SrSiS3 (Pm-3m) was studied in MACE-MPA-0 (machine-learned potential), where its longitudinal sound speed in the polycrystalline material equals 5.779 km/s, its speed of sound (shear waves, polycrystal) equals 3.180 km/s and its Debye temperature (elastic) equals 386.0 K.